Compound, Case, Functional, Remark, Binding energy (positive if bound) relative to 2 separate atoms of interstitial H 8.1 Å into the Si0.5Ge0.5 (Fermi level at mid-gap of Si0.5Ge0.5) [eV], Binding energy (positive if bound) relative to 2 separate atoms of interstitial H 8.1 Å into the Si0.5Ge0.5 (Fermi level at the CBM of Si0.5Ge0.5) [eV]
a Ge vacancy with added 2 H near the interface of pseudomorphic Si0.5Ge0.5 on Si(001), 3.5 Å into the Si0.5Ge0.5 from interface 1, HSE06, one site in one model; not checked against measurements, 4.22, 3.09